First-principles data

Task: estimate the DFT (r2SCAN) result for ZrMn6Al6 (Imm2).
Answer: shear modulus 84.3 GPa, E 197 GPa, lateral contraction ratio ν 0.17, ρ_calc 4.99 g/cm³, K 98.9 GPa and universal anisotropy factor AU 0.15

Q: What does r2SCAN+rVV10 give for indium monobismuthide (P4/nmm, no. 129)?
A: The shear modulus is 17.0 GPa, the E is 44.1 GPa, the lateral contraction ratio ν is 0.30, the ρ_calc is 8.82 g/cm³, the K is 34.2 GPa and the universal anisotropy factor AU is 1.3.

Task: estimate the DFT (r2SCAN) result for Cu4Y3B4C3 (I4/mmm, no. 139).
Answer: shear modulus 79.9 GPa, E 204 GPa, lateral contraction ratio ν 0.27, ρ_calc 5.89 g/cm³, K 151 GPa and universal anisotropy factor AU 0.43

Task: estimate the r2SCAN+rVV10 result for C16H20N4O4 (P-1).
Answer: shear modulus 4.8 GPa, E 12.8 GPa, lateral contraction ratio ν 0.35, ρ_calc 1.39 g/cm³, K 10.3 GPa and universal anisotropy factor AU 6.8